Simulation summary

Q: What does r²SCAN give for Na3Ag3Mn3Te5S (space group P3) (far pair) (remark: not the ground state)?
A: The net magnetic moment of the simulation cell (spin only) is 30 μB, the max. atomic spin moment m_s is 4.472 μB and the pair interaction energy E_int (negative values indicate attraction) is -0.040 eV.

Q: What does r²SCAN give for Si substituting for O (next to 4 Ca) in Ca2Nb2O7 (space group Fd-3m) (1 in 28) (remark: doubtful: the moment doesn't fit the electron count, so bands are partly filled on this k-mesh)?
A: The net magnetic moment of the simulation cell (spin only) is 2.222 μB and the max. atomic spin moment m_s is 0.605 μB.

Q: What does PBEsol give for O_Cl (5-fold site) in francium copper chloride FrCuCl3 (space group C2/c, monoclinic) (on 1 of 18 sublattice sites)?
A: The net magnetic moment of the simulation cell (spin only) is 4.999 μB and the max. atomic spin moment m_s is 0.507 μB.

Task: estimate the PBEsol result for Cd_Ge (site 2 of 3) in CaGeO3 wollastonite (on 1 of 6 sublattice sites).
Answer: net magnetic moment of the simulation cell (spin only) 2 μB